Simulation summary

Within RPBE//rev-vdW-DF2, the elementary step HCOOH* + * → COOH* + H* on Ru(101̄5) (remark: the saddle is mainly another motion than the bond's breaking) is found to have an activation energy from the adsorbed reactant of 0.16 eV and a transition-state energy referenced to the vapour-phase reactant of -0.37 eV.